Simulation summary

Task: estimate the transition-state theory on RPBE//r2SCAN+rVV10 result for the reaction O-H* + (O)2Ta(NMe2)3* → (O)3Ta(NMe2)2* + HNMe2 (later ligand exchange; following O-H* + Ta(NMe2)5 → O-Ta(NMe2)4* + HNMe2 and then O-H* + O-Ta(NMe2)4* → (O)2Ta(NMe2)3* + HNMe2; the grafted Ta is bonded to two O of the surface) on OH-covered a-SiO2 with 4.1 OH sites per nm² (simulation cell of area 1.45 nm²) (remark: r2SCAN+rVV10 missed its lab check on barriers; a higher saddle may lie on the way; one patch of a glass that a learned potential made).
Answer: log₁₀(k/s⁻¹) for barrier crossing at 100 °C 5.5, log₁₀(k/s⁻¹) for barrier crossing at 200 °C 7.1, log₁₀(k/s⁻¹) for barrier crossing at 300 °C 8.1 and log₁₀(k/s⁻¹) for barrier crossing at 400 °C 8.8

Q: What does transition-state theory on rev-vdW-DF2//r2SCAN+rVV10 give for the reaction Si-N-H* + BCl3 → Si-N-BCl2* + HCl (next cycle's ligand exchange; following N-H* + SiCl4 → N-SiCl3* + HCl and then N-SiCl3* + NH3 → N-SiCl2(NH2)* + HCl and then N-SiCl2(NH2)* + NH3 → N-SiCl(NH2)2* + HCl and then N-SiCl(NH2)2* + NH3 → N-Si(NH2)3* + HCl; the grafted Si is bonded to one NH of the surface) on NH2/NH-terminated β-Si3N4(0001) (6.0 and 6.0 nm⁻², respectively) (simulation cell of area 1.50 nm²) (remark: r2SCAN+rVV10 missed its lab check on barriers; the products lie above the transition state)?
A: The log10 surface reaction rate constant (s⁻¹, from the adsorbed state, 100 °C) is 0.4, the log10 surface reaction rate constant (s⁻¹, from the adsorbed state, 200 °C) is 3.1, the log10 surface reaction rate constant (s⁻¹, from the adsorbed state, 300 °C) is 4.9 and the log10 surface reaction rate constant (s⁻¹, from the adsorbed state, 400 °C) is 6.1.

Q: What does transition-state theory on HSE06-D3(BJ)//r2SCAN+rVV10 give for the reaction GeH3C4H9(g) → GeH2C4H9* + H* (dissociative adsorption) at the two atoms of one dimer (bare Ge and bare Ge) on hydrogen-passivated (2×1) reconstruction of the germanium (001) surface, outside the reaction site (surface supercell of 2.56 nm²) (remark: r2SCAN+rVV10 missed its lab check on barriers)?
A: The log10 k_ads→TS (k in s⁻¹) at 300 °C is 8.0, the log10 k_ads→TS (k in s⁻¹) at 400 °C is 8.6 and the log10 k_ads→TS (k in s⁻¹) at 500 °C is 9.1.